DFT results

Task: estimate the r2SCAN on HSE06 geometries result for an Ag_Zr center in baddeleyite (zirconium dioxide) (charge 0, spin 1/2, about C1 symmetry, nucleus: Zr with 7 O at 2.05 to 2.29 Å, 2.12 Å from the atom with the most spin) (remark: a lower, rearranged state exists; the isotropic part is numerically unsure by about 3 MHz; the isotropic part lacks core polarization; in a test radical the isotropic part was over 25% off the all-electron value).
Answer: isotropic ⁹¹Zr hyperfine coupling a 11.1 MHz

Task: estimate the rev-vdW-DF2 result for an ordered monolayer of the carboxylic acid C5H10O2 (R-COOH → RCOO* + H*, R = butyl, H* on a surface anion) on uncoated rutile-phase SnO2(110) (areal density 4.66 nm⁻², 2-molecule supercell) (remark: this kind of calculation missed its lab check; sensitive to the slab's thickness; such changes were mostly too negative; not every molecule is bonded to the surface; protons moved, so the layer isn't quite the equation's product).
Answer: change in work function on coating (the step in the vacuum level, with no band bending) -2.12 eV

Task: estimate the LAK on r2SCAN geometries result for an O atom (bonded to 2 In and 1 Zn; to 1 In, 2 Ga and 1 Zn without the defect; 2.55 Å from the defect) at an O vacancy (charge +2; the missing O was bonded to 2 Ga and 1 Zn; nearest metals Zn at 2.2 Å, In at 2.5 Å, Ga at 2.7 Å, Ga at 3.0 Å and Zn at 3.2 Å) in amorphous indium gallium zinc oxide with an atomic ratio of In:Ga:Zn = 2:3:1 (remark: such values missed their lab check; a learned potential made the glass).
Answer: quadrupole coupling C_Q of ¹⁷O 4.64 MHz

Q: What does HSE06-D3(BJ)//r2SCAN+rVV10 give for the reaction O-AlEt2* + H → O-AlEt* + C2H6 (ligand's removal by a hydrogen atom; following O-H* + AlEt3 → O-AlEt2* + C2H6; the grafted Al is bonded to one O and one OH of the surface) on (101) surface of α-cristobalite SiO2 with 4.9 Q³ silanols per nm² (periodic cell with a 1.63 nm² cross section) (remark: not checked against measurements)?
A: The activation barrier (from the adsorbed state) is 0.85 eV, the transition-state energy (relative to the separated reactants) is 0.90 eV, the reverse barrier (from the adsorbed products) is 2.15 eV and the overall barrier (largest rise from any state to a later one, desorption included) is 0.90 eV.

Q: What does r2SCAN give for an O atom (bonded to 1 In and 2 Ga; 3.71 Å from the defect) at interstitial H (charge +1; as a hydroxyl; nearest metals Ga at 2.4 Å, In at 2.8 Å, Ga at 2.8 Å, In at 3.0 Å and Ga at 3.1 Å) in a-In-Ga-O (cation ratio In:Ga = 1:2) (remark: not checked against measurements; a learned potential made the glass; without the cell's charged background, about 0.2 eV higher per unit of positive charge; with the core hole its sign may differ)?
A: The initial-state O 1s binding-energy shift (relative to its element's mean in the defect-free film) is -0.14 eV and the initial-state O 1s binding-energy shift (relative to the same atom without the defect) is -0.03 eV.

Task: estimate the HSE06 result for the Si_In–V_P center in zinc-blende indium phosphide (charge +1, spin 1/2, about Cs symmetry, nucleus: In with 4 P at 2.54 to 2.60 Å, 4.02 Å from the atom with the most spin) (remark: the isotropic part lacks core polarization).
Answer: isotropic ¹¹⁵In hyperfine coupling a 152 MHz and axial ¹¹⁵In hyperfine coupling b (A∥ = a + 2b) 13.8 MHz

Task: estimate the r2SCAN+rVV10 result for the band of the bend of OH bonded to two Al (the higher in wavenumber of 2 such; one mode per cell) at the reacting site after the step O-H* + RuCp2 → O-Ru(C5H5)* + CpH on hydroxylated α-Al2O3(0001) slab bearing 15.3 bridging OH per square nanometer of surface (lateral cell size 1.4 nm²) (remark: such values missed their lab check in r2SCAN+rVV10; the product may have lower forms; less sure, as it couples to atoms that were held).
Answer: harmonic wavenumber 802 cm-1

Q: What does r2SCAN give for a Ga atom (bonded to 4 O; 3.52 Å from the defect) at an O vacancy with one H 4.0 Å away (charge -1; as H on metal; the missing O was bonded to 1 Ga and 2 Zn; the metals nearest to the vacant site are Zn at 1.4 Å, Zn at 1.7 Å, Ga at 2.1 Å, Ga at 3.1 Å and Zn at 3.2 Å) in a-Ga-Zn-O (cation ratio Ga:Zn = 1:2) (remark: such values missed their lab check; a learned potential made the glass; metals trap two of the electrons, and in HSE06 such forms are almost never as stable as charge +1)?
A: The quadrupole coupling C_Q of ⁷¹Ga is 14.5 MHz and the field-gradient asymmetry η is 0.44.

Task: estimate the ωB97M-V/SMD//B3LYP-D4 result for the aqueous cleavage of the Si-O bond of Si(OH)3-OCH3 (a cluster model of deposited SiO2) by water (helped by H3PO4) (3 further explicit waters, etchant at 1 mol/L, associative path) (remark: this method missed its lab check; the change with temperature is unreliable).
Answer: Gibbs energy barrier at 80 °C (largest rise from the reactants or any minimum reached first) 81.8 kJ/mol, log10 of the Eyring rate per bond in s⁻¹ (80 °C, 1 mol/L of etchant) 0.8, Gibbs energy barrier at 160 °C (largest rise from the reactants or any minimum reached first) 99.8 kJ/mol and log10 of the Eyring rate per bond in s⁻¹ (160 °C, 1 mol/L of etchant) 0.9

Q: What does PBEsol on r2SCAN geometries give for H on O's site (1.7 Å into the monoclinic HfO2(010) from the electrode's outer plane; nearest its centre are H at 0.0 Å, Pt at 1.6 Å and Hf at 2.3 Å) in a stack of monoclinic HfO2(010) between platinum(111) electrodes (remark: atoms' shifts narrowly missed their lab check; one small model of the interface)?
A: The initial-state O 1s binding-energy shift caused by the defect (one atom 3.0 Å from the defect's centre) is 0.26 eV, the initial-state Hf 4f binding-energy shift caused by the defect (one atom 3.0 Å from the defect's centre) is 0.10 eV, the initial-state Pt 4f binding-energy shift caused by the defect (one atom 3.2 Å from the defect's centre) is 0.05 eV, the initial-state O 1s binding-energy shift caused by the defect (mean over 2 atoms 3.3 Å from the defect's centre) is 0.12 eV, the initial-state Pt 4f binding-energy shift caused by the defect (one atom 3.4 Å from the defect's centre, the lower in value of 2 sorts there) is 0.00 eV and the initial-state Pt 4f binding-energy shift caused by the defect (one atom 3.4 Å from the defect's centre, the higher in value of 2 sorts there) is 0.12 eV.

Task: estimate the r2SCAN+rVV10 with HSE06 band edges result for a Cd_Bi center in BiSbTe3 (P2/m) (ordered phase of the alloy) (remark: this method missed its lab check).
Answer: highest stable charge 0.00 e and lowest stable charge -1 e

Q: What does optB88-vdW//rev-vdW-DF2 give for the reaction WOCl4(g) + 3 SiH(CH3)3(g) → W(s) + 5/2 SiCl(CH3)3(g) + 1/2 SiCl3CH3(g) + CO(g) + 3 H2(g) (remark: this method missed its lab check, putting depositions too far uphill)?
A: The electronic reaction energy is 0.14 eV, the reaction free energy with each gas at 1 bar (200 °C) is -1.91 eV, the reaction free energy with each gas at 1 bar (300 °C) is -2.26 eV and the reaction free energy with each gas at 1 bar (400 °C) is -2.62 eV.

Q: What does rev-vdW-DF2 give for the reaction Ti(CH3)Cl3* → Ti(CH2)Cl3* + H* on Al-terminated Al3Ti(110) precovered with 17.1 Al per nm² (1.4 nm² cell) (remark: DFT didn't follow the whole path)?
A: The C-H distance in the transition state (breaking bond) is 1.66 Å, the magnitude of the transition state's imaginary frequency (rigid slab) is 1049 cm-1 and the net Bader charge on the adsorbate in the transition state is -2.33 e.

Q: What does PBEsol on HSE06 geometries give for the Al_Hf–H_i center in hafnia (Pca21) (charge -1, spin 1/2, about C1 symmetry, nucleus: O with 1 H at 0.98 Å, 1 Al at 1.95 Å and 2 Hf at 2.37 to 2.40 Å, 2.37 Å from the atom with the most spin) (remark: this charge is never the stable one; the electron may be partly the host's own)?
A: The isotropic ¹⁷O hyperfine coupling a is -36.1 MHz, the axial ¹⁷O hyperfine coupling b (A∥ = a + 2b) is -0.97 MHz, the quadrupole coupling eQVzz/h of ¹⁷O is -4.42 MHz and the net spin on the atom (in its Voronoi cell) is 0.050 electrons.

Q: What does LAK on r2SCAN geometries give for a Ga atom (bonded to 4 O; 3.24 Å from the defect) at interstitial H (charge -1; as H on metal; nearest metals Ga at 1.6 Å, Zn at 1.9 Å, Ga at 3.0 Å, Ga at 3.2 Å and Ga at 3.2 Å) in amorphous Ga-Zn oxide (Ga:Zn = 5:1) (remark: such values missed their lab check; a learned potential made the glass; usually not the lowest form at this charge)?
A: The quadrupole coupling C_Q of ⁷¹Ga is 11.8 MHz.

Task: estimate the LAK on r2SCAN geometries result for a Zn atom (bonded to 4 O; 2.62 Å from the defect) at interstitial H (charge +1; as a hydroxyl; nearest metals Zn at 2.4 Å, Zn at 2.4 Å, Zn at 2.6 Å, Zn at 2.6 Å and In at 2.7 Å) in a-In-Zn-O (cation ratio In:Zn = 1:5) (remark: such values missed their lab check; a learned potential made the glass).
Answer: quadrupole coupling C_Q of ⁶⁷Zn 17.1 MHz

Q: What does r2SCAN with HSE06 band edges give for a Rh_W center in tungsten(VI) oxide (P21/c) (remark: less sure for a partly filled d or f shell; a charge may not be stable; the host's gap is unsure)?
A: The transition level above valence band (-1/-2) is 1.89 eV, the transition level below conduction band (-1/-2) is 1.22 eV, the transition level above valence band (-2/-3) is 1.93 eV and the transition level below conduction band (-2/-3) is 1.18 eV.

Q: What does rev-vdW-DF2 give for the reaction Si2Cl6* → 2 SiCl3* on Sc/Si-terminated ScSi(010) (axes c < a < b) (remark: not checked against measurements)?
A: The reaction energy (each species adsorbed separately) is -0.89 eV.

Q: What does HISS + one-dimensional multiphonon theory with HSE06 coupling give for Be on Si's site in 3C-SiC (F-43m) (net spin 2 μB at charge 0 and 1 μB at charge -1) (remark: the spin is unsure; the carrier changes its orbital on the way; from an extrapolated curve; near or past the s-wave limit, so it only shows fast capture; such values missed their lab check badly, and real capture can be far faster)?
A: The direct multiphonon capture cross-section at 300 K (hole capture at charge -1) is 3.8e-13 cm².

Q: What does PBEsol (partly with r2SCAN force constants) + T-matrix and Boltzmann transport give for a Rh_Si center in zinc-blende Ge0.5Si0.5 (ordered structure, neutral charge state with 1 unpaired electron, defect concentration 1×10²⁰ cm⁻³) (remark: the same calculation in r2SCAN missed its lab check; leaves out scattering by the defect's spin or reorientation; rough, as its electronic state depends on the k-points; the real, disordered material conducts heat much less well)?
A: The lattice thermal conductivity at 300 K (free paths limited by boundaries to 20 nm) is 6.65 W/(m K), the lattice thermal conductivity at 300 K (free paths limited by boundaries to 100 nm) is 12.1 W/(m K) and the lattice thermal conductivity at 300 K (free paths limited by boundaries to 1000 nm) is 17.4 W/(m K).

Q: What does r2SCAN give for a Ga atom (bonded to 4 O; 2.74 Å from the defect) at interstitial H (charge -1; as a hydroxyl; nearest metals Ga at 2.4 Å, In at 2.6 Å, Ga at 2.7 Å, Ga at 2.9 Å and Ga at 2.9 Å) in a-In-Ga-O (cation ratio In:Ga = 1:5) (remark: such values missed their lab check; a learned potential made the glass; metals trap two of the electrons, and in HSE06 such forms are almost never as stable as charge +1)?
A: The quadrupole coupling C_Q of ⁷¹Ga is -13.8 MHz and the field-gradient asymmetry η is 0.89.

Q: What does rev-vdW-DF2 give for an ordered monolayer of the carboxylic acid C9H18O2 (R-COOH → RCOO* + ½ H2, R = octyl) on uncoated TiC(100) substrate (areal density 4.29 nm⁻², 2-molecule supercell) (remark: this kind of calculation missed its lab check; such changes were mostly too negative)?
A: The change in work function on coating is -0.50 eV.

Task: estimate the harmonic transition-state theory on RPBE//rev-vdW-DF2 result for TiBr4* + SiCl3* → TiBr3* + SiBrCl3* on Si/Ti-terminated C54-phase TiSi2(131), indexed in the a < b < c setting (remark: further bonds break past the saddle).
Answer: log10 of the forward rate constant in s⁻¹ (200 °C, per site at unit coverages) 3.2, log10 of the forward rate constant in s⁻¹ (300 °C, per site at unit coverages) 5.1 and log10 of the forward rate constant in s⁻¹ (400 °C, per site at unit coverages) 6.5

Task: estimate the HSE06 result for an ordinary near-interface As–As bond in Al2O3/GaAs(001) (As-terminated substrate) (1.0 Å into the GaAs from interface 1, the upper As-terminated (001) face of GaAs against Al2O3, at a site bonded to 1 As + 2 Ga, Fermi level at the VBM of GaAs) (remark: one site in one model; not checked against measurements).
Answer: formation energy from the neutral site as built (charge 0) 0.01 eV and formation energy from the neutral site as built (charge -1) 1.53 eV